| crystal | case | functional | remark | r(O-Ga) [angstrom] | r(O-In) [angstrom] | surface–adsorbate O–Ga bond length [angstrom] |
|---|---|---|---|---|---|---|
| amorphous InGaZnO4 surface with OH at an areal density of 6.9 nm⁻² | surface O atom (bonded to Ga and In, and to Ga of the adsorbate; 0.4 Å below the adsorbate-free surface's top heavy atom) beside the adsorbed product of the step O-GaEt2* + H2O → O-GaEt(OH)* + C2H6 (earlier: GaEt3 binds at O-H and loses Et as C2H6), at a coverage of 0.86/nm² | r²SCAN+rVV10 | one small patch, and a learned potential made the glass; the surface is metastable, as it has a lower form; the product may have lower forms | 1.95 | 2.08 | 1.88 |